At the hybrid DFT (HSE06) level, HfAu2In (#123) shows an elastic stiffness c13 of 100.3 GPa, an elastic stiffness c33 of 136.2 GPa, an elastic stiffness c44 of 5.38 GPa, a Hill-averaged Poisson ratio of 0.444, a v_L (polycrystal) of 2.872 km/s and an aggregate shear-wave velocity V_S of 0.912 km/s.
At the hybrid DFT (HSE06) level, CdSb2 (#96) shows an elastic stiffness c13 of 26.55 GPa, an elastic stiffness c33 of 58.96 GPa, an elastic stiffness c44 of 18.17 GPa, a Hill-averaged Poisson ratio of 0.294, a v_L (polycrystal) of 3.338 km/s and an aggregate shear-wave velocity V_S of 1.803 km/s.
At the DFT-PBEsol level, MgZn5O6 (#164) shows an elastic stiffness c13 of 120.0 GPa, an elastic stiffness c33 of 306.2 GPa, an elastic stiffness c44 of 64.39 GPa, a Hill-averaged Poisson ratio of 0.321, a v_L (polycrystal) of 6.610 km/s and an aggregate shear-wave velocity V_S of 3.397 km/s.
At the DFT-PBEsol level, RbMg4SbBi2 (P4/mmm) shows an elastic stiffness c13 of 10.72 GPa, an elastic stiffness c33 of 33.81 GPa, an elastic stiffness c44 of 7.19 GPa, a Hill-averaged Poisson ratio of 0.270, a v_L (polycrystal) of 2.880 km/s and an aggregate shear-wave velocity V_S of 1.616 km/s.
According to BEEF-vdW, ordered Mg0.5Hg0.25Zn0.25S (#115) has an elastic stiffness c13 of 47.19 GPa, an elastic stiffness c33 of 69.95 GPa, an elastic stiffness c44 of 27.87 GPa, a Hill-averaged Poisson ratio of 0.337, a v_L (polycrystal) of 4.587 km/s and an aggregate shear-wave velocity V_S of 2.276 km/s.
According to rVV10, BaGe2I6 (#166) has an elastic stiffness c13 of 11.42 GPa, an elastic stiffness c33 of 24.38 GPa, an elastic stiffness c44 of 7.81 GPa and a Hill-averaged Poisson ratio of 0.292.
At the DFT-PBEsol level, MgTaAu2 (#123) shows an elastic stiffness c13 of 121.5 GPa, an elastic stiffness c33 of 164.6 GPa, an elastic stiffness c44 of 86.67 GPa, a Drude ħω_p (rms average over x, y and z) of 6.831 eV, an unscreened plasma energy in the basal plane of 7.466 eV and a free-carrier plasma energy in the c direction of 5.340 eV.
At the hybrid DFT (HSE06) level, CaLa2Ir (#160) shows an elastic stiffness c13 of 13.90 GPa, an elastic stiffness c33 of 29.59 GPa, an elastic stiffness c44 of 7.16 GPa, a Hill-averaged Poisson ratio of 0.312, a v_L (polycrystal) of 2.693 km/s and an aggregate shear-wave velocity V_S of 1.407 km/s.